DFT results

An O atom (bonded to 2 Si at 1.65 to 1.66 Å with an angle of 121°; 2.8 Å from the defect's centre; 1.0 Å into the amorphous SiO2 from the interface at the Si face (0001) of 4H-SiC) at an O dangling bond (backed by one Si) with F in place of the O (charge 0; 3.3 Å into the amorphous SiO2 from the interface at the Si face (0001) of 4H-SiC) in a stack of SiO2 on the basal planes of 4H-SiC was studied in r2SCAN ΔSCF on HSE06 geometries (remark: atoms' shifts narrowly missed their lab check; one small model of the interface), where its XPS binding-energy shift of O 1s from the same atom's defect-free value equals -0.37 eV.

Within RPBE ΔSCF on r2SCAN+rVV10 geometries, an O atom (bonded to C, and to 2 W of the surface) of intact adsorbed MeCHO on pristine W(110) (coverage 0.88 per nm²) (remark: not checked against measurements) is found to have a core-level O 1s binding-energy shift (relative to O bonded to C in gaseous MeCHO, after adding the adsorbate-free surface's work function) of -2.24 eV.

Within LAK ΔSCF on r2SCAN geometries, an O atom (of a hydroxyl; neighbours Zn at 2.05 Å (which has 4 O), In at 2.23 Å (6 O), In at 2.25 Å (6 O); H at 0.979 Å; 0.98 Å from the defect) at interstitial H (charge -1; as a hydroxyl; nearest metals In at 2.6 Å, Zn at 2.6 Å, In at 2.6 Å, In at 2.6 Å and Zn at 2.7 Å) in amorphous In-Ga-Zn oxide (In:Ga:Zn = 2:1:1) (remark: a learned potential made the glass; it may ionize in a larger cell; metals trap two of the electrons, and in HSE06 such forms are almost never as stable as charge +1; without the cell's charged background, about 0.2 eV higher per unit of positive charge) is found to have an O 1s chemical shift in binding energy, referenced to the average of all O sites in the defect-free film of 1.67 eV.

Within r2SCAN ΔSCF on r2SCAN+rVV10 geometries, an O atom (bonded to C, and to Hf of the surface; O-C 1.18 Å, O-surface Hf 2.43 Å) of intact adsorbed CoCp(CO)2 on hydroxylated m-HfO2(-111) slab with 2.3 singly coordinated and 2.3 bridge-bonded OH groups per nm² of surface (coverage 0.76 per nm²) (remark: not checked against measurements; a bond of the surface opens; less sure, as electrons probably drifted into a level that the hole pulls down) is found to have a core-level O 1s binding-energy shift (relative to O bonded to C in gaseous CoCp(CO)2) of -0.92 eV and a final-state (screening) part of the O 1s shift (relative to O bonded to C in gaseous CoCp(CO)2) of -1.32 eV.

An O atom (neighbours Ga at 1.86 Å (which has 5 O), Ga at 1.90 Å (5 O), Ga at 1.91 Å (4 O)) in Ga2O3 with an amorphous structure (defect-free, quenched sample 1) was studied in r2SCAN ΔSCF (remark: not checked against measurements; a learned potential made the glass), where its O 1s chemical shift in binding energy, referenced to the average of all O sites in the defect-free film equals -0.10 eV.

Within r2SCAN ΔSCF on r2SCAN+rVV10 geometries, an O atom (bonded to H and C; donating an H bond to N) of intact adsorbed acetic acid on clean AlN(10-10) (coverage 1.08 per nm²) (remark: not checked against measurements; at best metastable, as a reacted form is lower) is found to have a BE(O 1s) − BE(O 1s of O bonded to H and C in gaseous AcOH) of -3.84 eV, an initial-state part of the O 1s shift (relative to O bonded to H and C in gaseous AcOH) of -1.90 eV and a final-state (screening) part of the O 1s shift (relative to O bonded to H and C in gaseous AcOH) of -1.94 eV.

An O atom (neighbours Ga at 1.90 Å (which has 4 O), Zn at 1.99 Å (4 O), Zn at 2.19 Å (5 O), In at 2.25 Å (6 O)) in amorphous InGaZnO4 (cooled at 3 K/ps) (defect-free, quenched sample 2) was studied in LAK ΔSCF on r2SCAN geometries (remark: not checked against measurements; a learned potential made the glass), where its O 1s chemical shift in binding energy, referenced to the average of all O sites in the defect-free film equals 0.46 eV.

Within PBEsol ΔSCF on r2SCAN+rVV10 geometries, an O atom (bonded to H and C; donating an H bond to O) of intact adsorbed acetic acid on (0001) face of ruthenium with 25% of its hcp hollows filled by oxygen in a 2×2 superstructure (coverage 0.99 per nm²) (remark: not checked against measurements) is found to have an O 1s BE shift (adsorbate-free surface WF added, ref. O bound to H and C in AcOH gas) of -1.64 eV.